Crystal	Method	Remark	Segregation energy from the same defect in bulk WSi2 (negative if bound) [eV]
diffusion of the pair of substitutional Ti and a vacancy on Si sites along the (112)[1-10] symmetric tilt grain boundary in C11b WSi2	r2SCAN meta-GGA	not checked against measurements	-2.14